DFT results

Crystal	Space group	Method	Remark	Curie Weiss temperature [K]
RbSr2Cr2F11 (rubidium strontium chromium fluoride)	#139	r2SCAN+U	-	-47
titanium monotelluride	#194	r²SCAN	-	-212
Ca2TaWO6	P21/c	r2SCAN+U	-	-154
Mg2FeWO6 (magnesium iron tungsten oxide)	#1	r2SCAN+U	Some of its fitted couplings may be false, so none of these values can be relied on	-12